According to transition-state theory on ωB97M-V//r2SCAN+rVV10, the reaction HfCp(OMe)3 → Hf(C5H5)(OMe)2* + OMe* (HfCp(OMe)3 = (cyclopentadienyl)trimethoxohafnium) on amorphous TiO2 with 4.1 OH/nm² (at a gas pressure of 10 Pa, in a 1.46 nm² simulation cell) (remark: r2SCAN+rVV10 missed its lab check on sticking probabilities; one patch of a glass that a learned potential made; the product can fall back, so it assumes a further step that takes 1 s; the saddle may be that of another motion; with estimated vibrations) has a log10 of the net turnover frequency in s⁻¹ at 150 °C, neglecting competing reactions of -5.7, a log10 of the net turnover frequency in s⁻¹ at 250 °C, neglecting competing reactions of -4.4, a log10 of the net turnover frequency in s⁻¹ at 350 °C, neglecting competing reactions of -5.1 and a log10 of the net turnover frequency in s⁻¹ at 450 °C, neglecting competing reactions of -7.0.

According to transition-state theory on rev-vdW-DF2//r2SCAN+rVV10, the reaction O-[C3H9Si]* + HfI4 → O-HfI3* + [C3H9Si]I at a full inhibitor layer of (dimethylamino)trimethylsilane (bound by SiMe3(NMe2) + H* → SiC3H9* + C2H7N; 2.5 per nm²), less one molecule per cell, on amorphous HfO2 with 6.7 OH per nm² (1.19 nm² cell, gas at 10 Pa) (remark: not checked against measurements; one patch of a glass that a learned potential made; with estimated vibrations) has a log10 of the net turnover frequency in s⁻¹ at 150 °C, neglecting competing reactions of -6.8, a log10 of the net turnover frequency in s⁻¹ at 250 °C, neglecting competing reactions of -6.0 and a log10 of the net turnover frequency in s⁻¹ at 350 °C, neglecting competing reactions of -5.4.

At the transition-state theory on r2SCAN+rVV10 level, the reaction O-H* + Ru(tmm)(CO)3 → O-Ru(CO)3(tmm·H)* (Ru(tmm)(CO)3 = tricarbonyl(trimethylenemethane)ruthenium) at a full inhibitor layer of aniline (bound by aniline + OH* → C6H6N* + H2O; 3.9 per nm²), less one molecule per cell, on amorphous Ta2O5 with 4.7 OH per nm² (1.27 nm² cell, gas at 10 Pa) (remark: not checked against measurements; one patch of a glass that a learned potential made; the product can fall back, so it assumes a further step that takes 1 s; the slab has a lower form; with estimated vibrations) shows a log10 of the net turnover frequency in s⁻¹ at 150 °C, neglecting competing reactions of -8.7, a log10 of the net turnover frequency in s⁻¹ at 250 °C, neglecting competing reactions of -9.3 and a log10 of the net turnover frequency in s⁻¹ at 350 °C, neglecting competing reactions of -10.1.

According to transition-state theory on HSE06-D3(BJ)//r2SCAN+rVV10, the reaction [CHO2]* + Ru(tmm)(CO)3 → [CHO2]Ru(tmm)(CO)2* + CO (Ru(tmm)(CO)3 = tricarbonyl(trimethylenemethane)ruthenium) at a full inhibitor layer of HCOOH (bound by HCOOH + OH* → CHO2* + H2O; 4.1 per nm²) on amorphous SiO2 with 4.1 OH/nm² (at a gas pressure of 10 Pa, in a 1.45 nm² simulation cell) (remark: not checked against measurements; an unconfirmed saddle; one patch of a glass that a learned potential made; the separated products may be too high; the slab has a lower form; with estimated vibrations) has a log10 of the net turnover frequency in s⁻¹ at 150 °C, neglecting competing reactions of -19.3, a log10 of the net turnover frequency in s⁻¹ at 250 °C, neglecting competing reactions of -15.9 and a log10 of the net turnover frequency in s⁻¹ at 350 °C, neglecting competing reactions of -13.6.

At the transition-state theory on r2SCAN+rVV10 level, the reaction Mo(PhEt)2 → Mo(PhEt)* + PhEt* (Mo(PhEt)2 = bis(ethylbenzene)molybdenum) at a full inhibitor layer of butanethiol (bound by BuSH → C4H9S* + ½ H2; 5.6 per nm²) on TiN(100) (clean surface) (at a gas pressure of 10 Pa, in a 1.78 nm² simulation cell) (remark: not checked against measurements; a structure isn't fully relaxed; from a constrained structure, not a true saddle; its electronic state is in doubt; the final products' energy is unknown; the inhibitors move aside, over an unknown barrier; the reference layer relaxed to a lower form; with estimated vibrations) shows a log10 of the net turnover frequency in s⁻¹ at 150 °C, neglecting competing reactions of -113.7, a log10 of the net turnover frequency in s⁻¹ at 250 °C, neglecting competing reactions of -92.4 and a log10 of the net turnover frequency in s⁻¹ at 350 °C, neglecting competing reactions of -77.8.

At the transition-state theory on optB88-vdW//r2SCAN+rVV10 level, the reaction HfCp(NMe2)3 → Hf(C5H5)(NMe2)2* + NMe2* (HfCp(NMe2)3 = (cyclopentadienyl)tris(dimethylamido)hafnium) at a full inhibitor layer of trimethylamine (bound by NMe3 → C3H8N* + ½ H2; 3.4 per nm²), less one molecule per cell, on clean tungsten (110) surface (at a gas pressure of 10 Pa, in a 1.48 nm² simulation cell) (remark: not checked against measurements; from a constrained structure, not a true saddle; the final products' energy is unknown; the inhibitors move aside, over an unknown barrier; with estimated vibrations) shows a log10 of the net turnover frequency in s⁻¹ at 150 °C, neglecting competing reactions of -34.5, a log10 of the net turnover frequency in s⁻¹ at 250 °C, neglecting competing reactions of -29.3 and a log10 of the net turnover frequency in s⁻¹ at 350 °C, neglecting competing reactions of -25.7.

At the transition-state theory on rev-vdW-DF2//r2SCAN+rVV10 level, the reaction SiH3(nBu) → SiH2(nBu)* + H* (SiH3(nBu) = butylsilane) on clean ruthenium (0001) surface (at a gas pressure of 10 Pa, in a 1.01 nm² simulation cell) (remark: this method missed its lab check on sticking probabilities; an upper limit; no saddle was found; other bonds change too) shows a log10 of the net turnover frequency in s⁻¹ at 150 °C, neglecting competing reactions of 4.4, a log10 of the net turnover frequency in s⁻¹ at 250 °C, neglecting competing reactions of 4.4, a log10 of the net turnover frequency in s⁻¹ at 350 °C, neglecting competing reactions of 4.4 and a log10 of the net turnover frequency in s⁻¹ at 450 °C, neglecting competing reactions of 4.3.

At the transition-state theory on optB88-vdW//r2SCAN+rVV10 level, the reaction O-H* + Hf(OtBu)4 → O-Hf(OtBu)3* + tBuOH (Hf(OtBu)4 = tetrakis(tert-butoxo)hafnium) on amorphous WO3 with 4.1 OH per nm² (a model of tungsten's native oxide) (1.46 nm² cell, gas at 10 Pa) (remark: r2SCAN+rVV10 missed its lab check on sticking probabilities; an upper limit; no saddle was found; one patch of a glass that a learned potential made) shows a log10 of the net turnover frequency in s⁻¹ at 150 °C, neglecting competing reactions of 4.1, a log10 of the net turnover frequency in s⁻¹ at 250 °C, neglecting competing reactions of 4.0, a log10 of the net turnover frequency in s⁻¹ at 350 °C, neglecting competing reactions of 4.0 and a log10 of the net turnover frequency in s⁻¹ at 450 °C, neglecting competing reactions of 4.0.

According to transition-state theory on ωB97M-V//r2SCAN+rVV10, the reaction O-[C2H5]* + MoO2Cl2 → O-MoO2Cl* + [C2H5]Cl at a full inhibitor layer of iodoethane (bound by EtI + H* → C2H5* + HI; 4.5 per nm²) on amorphous Al2O3 with 7.2 OH/nm² (at a gas pressure of 10 Pa, in a 1.11 nm² simulation cell) (remark: not checked against measurements; from a constrained structure, not a true saddle; one patch of a glass that a learned potential made; the slab has a lower form; with estimated vibrations) has a log10 of the net turnover frequency in s⁻¹ at 250 °C, neglecting competing reactions of -8.8, a log10 of the net turnover frequency in s⁻¹ at 400 °C, neglecting competing reactions of -7.0 and a log10 of the net turnover frequency in s⁻¹ at 550 °C, neglecting competing reactions of -5.9.

According to transition-state theory on optB88-vdW//r2SCAN+rVV10, the reaction H2 → H* + H* (opening one of the surface's Si-Si bonds) on Si(100) (2×1) reconstructed surface with every dimer atom capped by one H (at a gas pressure of 10 Pa, in a 1.18 nm² simulation cell) (remark: r2SCAN+rVV10 missed its lab check on barriers) has a log10 of the net turnover frequency in s⁻¹ at 150 °C, neglecting competing reactions of -26.2, a log10 of the net turnover frequency in s⁻¹ at 250 °C, neglecting competing reactions of -20.5, a log10 of the net turnover frequency in s⁻¹ at 350 °C, neglecting competing reactions of -16.7 and a log10 of the net turnover frequency in s⁻¹ at 450 °C, neglecting competing reactions of -14.0.

At the transition-state theory on rev-vdW-DF2//r2SCAN+rVV10 level, the reaction SiH2I2 → SiH2I* + I* on bare Cu(111) (0.88 nm² cell, gas at 10 Pa) (remark: this method missed its lab check on sticking probabilities; an upper limit; no saddle was found; the adsorbed molecule has a nearly broken bond) shows a log10 of the net turnover frequency in s⁻¹ at 150 °C, neglecting competing reactions of 4.2, a log10 of the net turnover frequency in s⁻¹ at 250 °C, neglecting competing reactions of 4.1, a log10 of the net turnover frequency in s⁻¹ at 350 °C, neglecting competing reactions of 3.7 and a log10 of the net turnover frequency in s⁻¹ at 450 °C, neglecting competing reactions of 1.6.

According to transition-state theory on optB88-vdW//r2SCAN+rVV10, the reaction Mo(cht)(CO)3 → Mo(cht)(CO)3* (between the inhibitors; Mo(cht)(CO)3 = tricarbonyl(cycloheptatriene)molybdenum) at a full inhibitor layer of (dimethylamino)trimethylsilane (bound by SiMe3(NMe2) → SiC5H14N* + ½ H2; 2.0 per nm²) on clean molybdenum (110) surface (at a gas pressure of 10 Pa, in a 1.54 nm² simulation cell) (remark: not checked against measurements; from a constrained structure, not a true saddle; the inhibitors move aside, over an unknown barrier; the top may be a constrained point on the way into the layer; with estimated vibrations) has a log10 of the net turnover frequency in s⁻¹ at 150 °C, neglecting competing reactions of -0.9, a log10 of the net turnover frequency in s⁻¹ at 250 °C, neglecting competing reactions of -1.5 and a log10 of the net turnover frequency in s⁻¹ at 350 °C, neglecting competing reactions of -1.9.

According to transition-state theory on r2SCAN+rVV10, the reaction Mo(NtBu)2(NMe2)* + H2 → MoH(NtBu)2* + HNMe2 on AlN(0001), with NH2 on three in four of the top Al atoms and NH3 on the rest, carrying the product of N-H* + Mo(NtBu)2(NMe2)2 → N-Mo(NtBu)2(NMe2)* + HNMe2 (1.00 nm² cell, gas at 10 Pa) (remark: not checked against measurements; the adsorbed and transition states count from slightly different forms of the surface; the polar slab has an unscreened field; the precursor's own reaction is doubtful; the reference surface relaxed to a lower form) has a log10 of the net turnover frequency in s⁻¹ at 150 °C, neglecting competing reactions of -17.0, a log10 of the net turnover frequency in s⁻¹ at 250 °C, neglecting competing reactions of -13.3, a log10 of the net turnover frequency in s⁻¹ at 350 °C, neglecting competing reactions of -10.7 and a log10 of the net turnover frequency in s⁻¹ at 450 °C, neglecting competing reactions of -8.9.

At the transition-state theory on r2SCAN+rVV10 level, the reaction [C4H9O3P]H* + Hf(NMe2)4 → [C4H9O3P]Hf(NMe2)3* + HNMe2 (Hf(NMe2)4 = tetrakis(dimethylamido)hafnium) at a full inhibitor layer of butylphosphonic acid (bound by BuPO3H2 → PC4H10O3* + H*; 3.8 per nm²), less one molecule per cell, on clean C54-TiSi2(001) (at a gas pressure of 10 Pa, in a 1.57 nm² simulation cell) (remark: not checked against measurements; a chelated product may be lower; from a constrained structure, not a true saddle; the slab has a lower form; the true top may be higher; with estimated vibrations) shows a log10 of the net turnover frequency in s⁻¹ at 150 °C, neglecting competing reactions of -1.0, a log10 of the net turnover frequency in s⁻¹ at 250 °C, neglecting competing reactions of -2.2 and a log10 of the net turnover frequency in s⁻¹ at 350 °C, neglecting competing reactions of -3.0.

At the transition-state theory on r2SCAN+rVV10 level, the reaction aniline → C6H6N* + H* (by C-H scission) on bare WC(0001), ending in W (0.88 nm² cell, gas at 10 Pa) (remark: this method missed its lab check on sticking probabilities; assumes that the H is carried off; with estimated vibrations) shows a log10 of the net turnover frequency in s⁻¹ at 150 °C, neglecting competing reactions of 0.6, a log10 of the net turnover frequency in s⁻¹ at 250 °C, neglecting competing reactions of 3.0, a log10 of the net turnover frequency in s⁻¹ at 350 °C, neglecting competing reactions of 4.2 and a log10 of the net turnover frequency in s⁻¹ at 450 °C, neglecting competing reactions of 4.3.

At the transition-state theory on optB88-vdW//r2SCAN+rVV10 level, the reaction O-[C3H9Si]* + Ru(EtCp)2 → O-Ru(EtCp)* + [C3H9Si]EtCp (Ru(EtCp)2 = bis(ethylcyclopentadienyl)ruthenium) at a full inhibitor layer of (dimethylamino)trimethylsilane (bound by SiMe3(NMe2) + H* → SiC3H9* + C2H7N; 3.0 per nm²), less one molecule per cell, on hydroxylated m-ZrO2(-111) with 4.5 × 10¹⁴ bridging OH/cm² (at a gas pressure of 10 Pa, in a 1.33 nm² simulation cell) (remark: not checked against measurements; from a constrained structure, not a true saddle; the final products' energy is unknown; with estimated vibrations) shows a log10 of the net turnover frequency in s⁻¹ at 150 °C, neglecting competing reactions of -47.2, a log10 of the net turnover frequency in s⁻¹ at 250 °C, neglecting competing reactions of -38.5 and a log10 of the net turnover frequency in s⁻¹ at 350 °C, neglecting competing reactions of -32.6.

At the transition-state theory on optB88-vdW//r2SCAN+rVV10 level, the reaction SiCl4 → SiCl3* + Cl* on a-Si2N2O surface with 1.7 NH2 nm⁻², 3.4 OH nm⁻² and 3.4 NH nm⁻² (at a gas pressure of 10 Pa, in a 1.18 nm² simulation cell) (remark: r2SCAN+rVV10 missed its lab check on sticking probabilities; its edge-sharing tetrahedra may be unusually reactive; one patch of a glass that a learned potential made; the product can fall back, so it assumes a further step that takes 1 s; the slab has a lower form; with estimated vibrations) shows a log10 of the net turnover frequency in s⁻¹ at 150 °C, neglecting competing reactions of -2.0, a log10 of the net turnover frequency in s⁻¹ at 250 °C, neglecting competing reactions of -1.9, a log10 of the net turnover frequency in s⁻¹ at 350 °C, neglecting competing reactions of -2.9 and a log10 of the net turnover frequency in s⁻¹ at 450 °C, neglecting competing reactions of -4.4.

At the transition-state theory on optB88-vdW//r2SCAN+rVV10 level, the reaction Si-H* + SiH2Cl2 → Si-Cl* + SiH3Cl on Si0.5Ge0.5(100)-(2×1), with one H on each dimer atom (1.22 nm² cell, gas at 10 Pa) (remark: r2SCAN+rVV10 missed its lab check on sticking probabilities; one random arrangement of the alloy; with estimated vibrations) shows a log10 of the net turnover frequency in s⁻¹ at 150 °C, neglecting competing reactions of -12.0, a log10 of the net turnover frequency in s⁻¹ at 250 °C, neglecting competing reactions of -9.6, a log10 of the net turnover frequency in s⁻¹ at 350 °C, neglecting competing reactions of -7.9 and a log10 of the net turnover frequency in s⁻¹ at 450 °C, neglecting competing reactions of -6.7.

At the transition-state theory on ωB97M-V//r2SCAN+rVV10 level, the reaction NH2* + BuCCH → C6H9* + NH3 (BuCCH = 1-hexyne) on a-Si3N4 slab terminated by NH2 (4.3 nm⁻²) and NH (4.3 nm⁻²) (at a gas pressure of 10 Pa, in a 1.16 nm² simulation cell) (remark: r2SCAN+rVV10 missed its lab check on sticking probabilities; its edge-sharing tetrahedra may be unusually reactive; one patch of a glass that a learned potential made; the slab has a lower form; with estimated vibrations) shows a log10 of the net turnover frequency in s⁻¹ at 150 °C, neglecting competing reactions of -15.6, a log10 of the net turnover frequency in s⁻¹ at 250 °C, neglecting competing reactions of -12.8, a log10 of the net turnover frequency in s⁻¹ at 350 °C, neglecting competing reactions of -10.9 and a log10 of the net turnover frequency in s⁻¹ at 450 °C, neglecting competing reactions of -9.5.

According to transition-state theory on optB88-vdW//r2SCAN+rVV10, the reaction [C2H3O2]* + HfCl4 → Cl* + [C2H3O2]HfCl3* at a full inhibitor layer of acetic acid (bound by AcOH → C2H3O2* + ½ H2; 6.8 per nm²), less one molecule per cell, on clean cobalt (0001) surface (at a gas pressure of 10 Pa, in a 1.47 nm² simulation cell) (remark: not checked against measurements; from a constrained structure, not a true saddle; the product can fall back, so it assumes a further step that takes 1 s; with estimated vibrations) has a log10 of the net turnover frequency in s⁻¹ at 150 °C, neglecting competing reactions of -1.8, a log10 of the net turnover frequency in s⁻¹ at 250 °C, neglecting competing reactions of -1.5 and a log10 of the net turnover frequency in s⁻¹ at 350 °C, neglecting competing reactions of -1.2.

According to transition-state theory on optB88-vdW//r2SCAN+rVV10, the reaction BuSH → C4H9S* + H* (by C-H scission; BuSH = butanethiol) on bare Ir(111) (1.02 nm² cell, gas at 10 Pa) (remark: r2SCAN+rVV10 missed its lab check on sticking probabilities; assumes that the H is carried off; with estimated vibrations) has a log10 of the net turnover frequency in s⁻¹ at 150 °C, neglecting competing reactions of 3.6, a log10 of the net turnover frequency in s⁻¹ at 250 °C, neglecting competing reactions of 4.3, a log10 of the net turnover frequency in s⁻¹ at 350 °C, neglecting competing reactions of 4.3 and a log10 of the net turnover frequency in s⁻¹ at 450 °C, neglecting competing reactions of 4.2.